Computed values

unmodified copper (100), ordered monolayer of the sulfonic acid C18H38O3S (R-SO3H → RSO3* + ½ H2, R = octadecyl), molecules packed at 5.26 per nm², 2 to a cell | optB88-vdW on rev-vdW-DF2 geometries (remark: not checked against measurements) | reaction energy per molecule relative to the uncoated surface and gas-phase molecules (negative = favorable): -3.52 eV
unmodified ruthenium (0001), ordered monolayer of the thiol C2H6S (R-SH → RS* + ½ H2, R = ethyl), molecules packed at 3.97 per nm², 1 to a cell | rev-vdW-DF2 (remark: not checked against measurements) | reaction energy per molecule relative to the uncoated surface and gas-phase molecules (negative = favorable): -2.29 eV | areal reaction energy ΔE/A (uncoated surface and gas as reference, ΔE < 0 favorable): -9.1 eV/nm² | work function of the unfunctionalized surface: 5.36 eV
pristine (001) facet of monoclinic-phase WO3, ordered monolayer of the thiol C10H5F17S (R-SH → RS* + H*, R = 1H,1H,2H,2H-perfluorodecyl, H* on a surface anion), molecules packed at 3.69 per nm², 2 to a cell | optB88-vdW on rev-vdW-DF2 geometries (remark: not checked against measurements; protons moved, so the layer isn't quite the equation's product) | reaction energy per molecule relative to the uncoated surface and gas-phase molecules (negative = favorable): -2.21 eV
unmodified tungsten (110), ordered monolayer of the thiol C8H18S (R-SH → RS* + ½ H2, R = octyl), molecules packed at 3.54 per nm², 1 to a cell | rev-vdW-DF2 (remark: not checked against measurements) | reaction energy per molecule relative to the uncoated surface and gas-phase molecules (negative = favorable): -2.97 eV | areal reaction energy ΔE/A (uncoated surface and gas as reference, ΔE < 0 favorable): -10.5 eV/nm² | work function of the unfunctionalized surface: 5.11 eV
SiO2(0001) (α-quartz, 9.7 geminal SiOH/nm²), ordered monolayer of the aminosilane C8H21NSi (O-H* + R-SiMe2(NMe2) → O-SiMe2R* + HNMe2, R = butyl), molecules packed at 3.25 per nm², 2 to a cell | rev-vdW-DF2 (remark: not checked against measurements) | reaction energy per molecule relative to the uncoated surface and gas-phase molecules (negative = favorable): -0.46 eV | areal reaction energy ΔE/A (uncoated surface and gas as reference, ΔE < 0 favorable): -1.5 eV/nm²
bare monoclinic ZrO2(-111), ordered monolayer of the carboxylic acid C7H6O2 (R-COOH → RCOO* + H*, R = phenyl, H* on a surface anion), 4.51 molecules per nm², 2 per cell | BEEF-vdW on rev-vdW-DF2 geometries (remark: not checked against measurements) | reaction energy per molecule relative to the uncoated surface and gas-phase molecules (negative = favorable): -1.79 eV
unmodified cobalt (0001), ordered monolayer of the thiol C4H10S (R-SH → RS* + ½ H2, R = butyl), molecules packed at 3.81 per nm², 1 to a cell | BEEF-vdW on rev-vdW-DF2 geometries (remark: not checked against measurements) | reaction energy per molecule relative to the uncoated surface and gas-phase molecules (negative = favorable): -1.43 eV | work function of the unfunctionalized surface: 5.13 eV
bare monoclinic HfO2(001), ordered monolayer of the carboxylic acid C12H24O2 (R-COOH → RCOO* + H*, R = undecyl, H* on a surface anion), 3.79 molecules per nm², 1 per cell | BEEF-vdW on rev-vdW-DF2 geometries (remark: not checked against measurements; includes a rearrangement of the surface) | reaction energy per molecule relative to the uncoated surface and gas-phase molecules (negative = favorable): -2.43 eV
clean α-Al2O3(0001) surface, ordered monolayer of the phosphonic acid C6H7O3P (R-PO(OH)2 → RPO3H* + H*, R = phenyl, H* on a surface anion), molecules packed at 5.11 per nm², 2 to a cell | r²SCAN+rVV10 on rev-vdW-DF2 geometries (remark: not checked against measurements; protons moved, so the layer isn't quite the equation's product; includes a rearrangement of the surface) | reaction energy per molecule relative to the uncoated surface and gas-phase molecules (negative = favorable): -4.04 eV
bare anatase TiO2(101), ordered monolayer of the thiol C11H24OS (R-SH → RS* + H*, R = 11-hydroxyundecyl, H* on a surface anion), 5.17 molecules per nm², 2 per cell | BEEF-vdW on rev-vdW-DF2 geometries (remark: not checked against measurements; protons moved, so the layer isn't quite the equation's product) | reaction energy per molecule relative to the uncoated surface and gas-phase molecules (negative = favorable): -1.00 eV
unmodified molybdenum (110), ordered monolayer of the carboxylic acid C3H6O2 (R-COOH → RCOO* + ½ H2, R = ethyl), molecules packed at 3.58 per nm², 1 to a cell | optB88-vdW on rev-vdW-DF2 geometries (remark: not checked against measurements; a carboxylate has bent over, and binds through its carbon too) | reaction energy per molecule relative to the uncoated surface and gas-phase molecules (negative = favorable): -2.49 eV
clean TiN(100), ordered monolayer of the thiol C11H24OS (R-SH → RS* + ½ H2, R = 11-hydroxyundecyl), molecules packed at 4.48 per nm², 2 to a cell | rev-vdW-DF2 (remark: not checked against measurements) | reaction energy per molecule relative to the uncoated surface and gas-phase molecules (negative = favorable): -2.15 eV | areal reaction energy ΔE/A (uncoated surface and gas as reference, ΔE < 0 favorable): -9.7 eV/nm² | work function of the unfunctionalized surface: 3.19 eV
bare Cu2O(111), ordered monolayer of the amine C12H27N (R-NH2 → RNH2*, R = dodecyl), 4.84 molecules per nm², 3 per cell | r²SCAN+rVV10 on rev-vdW-DF2 geometries (remark: not checked against measurements; a non-stoichiometric surface may be more stable; not every molecule is bonded to the surface; includes a rearrangement of the surface) | reaction energy per molecule relative to the uncoated surface and gas-phase molecules (negative = favorable): -2.32 eV
bare Ag(111), ordered monolayer of the thiol C6H6S (R-SH → RS* + ½ H2, R = phenyl), 3.47 molecules per nm², 1 per cell | rev-vdW-DF2 (remark: not checked against measurements; without the metal adatoms that real thiolates bind) | reaction energy per molecule relative to the uncoated surface and gas-phase molecules (negative = favorable): -1.00 eV | areal reaction energy ΔE/A (uncoated surface and gas as reference, ΔE < 0 favorable): -3.5 eV/nm²